First-principles data

Calculations on a neutral Ga vacancy defect (Vac_{Ga}) (6-fold site) in Mg2Ga3AlO8 (Imm2) (28-atom cell) with LDA yield a mean radial shift ⟨Δr⟩ of the defect's first neighbours (negative if inward) of 0.143 angstrom and a largest atomic shift in the host crystal of 0.186 angstrom.

Calculations on the (110) facet of galena (PbS) (Fm-3m) (10.6 Å film) with GGA-PBE yield a valence band maximum below the vacuum level of 4.34 eV. As measured, PbS (Fm-3m) has an ionisation energy of 5 eV (photoemission threshold).

Calculations on Ti3NiSi4 (Pm) with r²SCAN (remark: doubtful: the average over energy may be far from the value at the Fermi level itself, and can even change the other way) yield a density of states N(E) averaged over approximately E_F ± 0.4 eV of 0.463 states/eV per atom.

With r2SCAN+D3(BJ), we obtain for a sheet of tolbachite (CuCl2) (C2/m) (1 layer) a mean NN distance of 2.278 angstrom, a thickness excluding van der Waals radii of 2.735 angstrom, an a of 3.297 angstrom and a cell parameter along the b axis of 6.752 angstrom.

With GGA-PBE, we obtain for PbTi3(0001) surface (P63/mmc) (9.4 Å film) (remark: doubtful: it includes the strain energy of another functional's geometry) a specific surface energy of 1.30 J/m^2.

With GGA-PBE, we obtain for Ge incorporated on the As sublattice (Ge_{As}) (site 2 of 2) in In2Ga5P5As2 (Cm) (1 in 6) a substitutional energy of 1.20 eV.

Calculations on BaSrSi12 (Amm2) with PET-MAD-S 1.6 (machine-learned potential) yield a ΔH_f of -0.09 eV per atom.

With r²SCAN, we obtain for LaB2 (Fmmm) a density of states N(E) averaged over approximately E_F ± 0.4 eV of 0.550 states/eV per atom.

With MACE-MPA-0+D3(BJ) (machine-learned potential), we obtain for a neutral Se vacancy defect (Vac_{Se}) in beta-GaSe (P63/mmc) (32-atom cell, Se-rich) a formation energy E_f of 2.92 eV.

Calculations on CdZnS2 (R3m) with GGA-PBE yield a cell volume per atom of 23.0 Å^3/atom.

Calculations on NbN (Fm-3m) with GGA-PBE yield a density of states N(E) averaged over approximately E_F ± 0.4 eV of 0.474 states/eV per atom.

Calculations on HfTiO4 (P-421m) with PET-OMat-S (machine-learned potential) yield a cell volume per atom of 11.7 Å^3/atom.

With WC, we obtain for hcp Rh(0001) surface (P63/mmc) (4.3 Å film) a density of states N(E) averaged over approximately E_F ± 0.2 eV of 1.887 states/eV per atom.

Calculations on the (010) surface of HfPtSi (Pnma) (7.7 Å film) with PET-OMat-S (machine-learned potential) yield a specific surface energy of 2.13 J/m^2.

Calculations on a (110) film of InAs (about 9 Å thick, with P for the outermost As) with GGA-PBEsol yield a mean NN distance of 2.561 angstrom, a thickness excluding van der Waals radii of 6.737 angstrom and a d_NN between a substituted site and the rest of the film of 2.545 angstrom.

Calculations on a neutral Mo vacancy in WMo3 (R-3m) (32-atom cell) with GGA-PBEsol yield a mean radial shift ⟨Δr⟩ of the defect's first neighbours (negative if inward) of -0.015 angstrom and a largest atomic shift in the host crystal of 0.030 angstrom.

Calculations on MgLiSn(110) surface (F-43m) (9.0 Å film) with r2SCAN+D3(BJ) (remark: doubtful: it includes the strain energy of another functional's geometry) yield a specific surface energy of 0.56 J/m^2.

With revPBE, we obtain for Mo(111) surface (Im-3m) (4.6 Å film) (remark: doubtful) a work function Φ of 3.26 eV. As measured, the (111) surface of Mo (Im-3m) has a work function of 4.55 eV (bcc, single crystal, (111) face).

Calculations on IrRh2Sn (I4/mmm) with rSCAN (remark: doubtful) yield a density of states N(E) averaged over approximately E_F ± 0.4 eV of 0.934 states/eV per atom.

Calculations on Pt4GeSi3 (Pm) with GGA-PBEsol yield a density of states N(E) averaged over approximately E_F ± 0.4 eV of 0.246 states/eV per atom.

With GGA-PBE, we obtain for MgCdTe2 (R3m) an a of 4.646 angstrom, a cell length c of 22.69 angstrom, a ρ of 4.604 g/cm^3, a mean NN distance of 2.831 angstrom and a minimum interatomic distance of 2.820 angstrom.

With r²SCAN, we obtain for In2GaAsP2 (Cc) a hole effective mass m_h* harmonically averaged over directions of 0.189 m0.

Calculations on Fe incorporated on the Mo sublattice (Fe_{Mo}) in NbMoSe2Te2 (P3m1) (1 in 4) with GGA-PBE yield a density of states N(E) averaged over approximately E_F ± 0.4 eV of 0.624 states/eV per atom, a total spin magnetic moment of the cell of 0.000 μB and a largest local magnetic moment (spin contribution) of 0.000 μB.

Calculations on a sheet of Hf2N2ClBr (R3m) (2 layers) with r2SCAN+rVV10 (remark: doubtful) yield a valence band maximum below the vacuum level of 6.39 eV.

With GGA-PBEsol, we obtain for a neutral Mg vacancy defect (Vac_{Mg}) in MgCdZnO3 (P21) (24-atom cell, from the pure elements) a formation energy E_f of 8.28 eV.

With r2SCAN+rVV10, we obtain for the (11-20) surface of Zn2AsBr (R3m) (10.1 Å film) a CBM depth below vacuum of 3.99 eV.

With GGA-PBEsol, we obtain for YCu2(100) surface (Imma) (6.4 Å film) a specific surface energy of 1.51 J/m^2.

Calculations on Al3P2As(11-20) surface (P3m1) (7.8 Å film) with HSE06@PBE yield a computed E_g of 1.96 eV.

Calculations on In2PAs(110) surface (I-42d) (8.4 Å film) with HSE06@PBE yield a computed E_g of 1.65 eV.

Calculations on a sheet of AgAlCl4 (C2/m) (4 layers) with HSE06@PBE yield a valence band maximum below the vacuum level of 7.67 eV.

With LDA, we obtain for a neutral Si-on-Ge antisite (Si_{Ge}) (site 1 of 3) in TaSi5Ge6 (P-4m2) (24-atom cell, from the pure elements) (remark: doubtful: it includes the strain energy of another functional's geometry) a formation energy E_f of -0.02 eV.

With GGA-PBE, we obtain for Lu incorporated on the Ta sublattice (Lu_{Ta}) in TaSi4C5 (P3m1) (1 in 4) a density of states N(E) averaged over approximately E_F ± 0.4 eV of 0.153 states/eV per atom.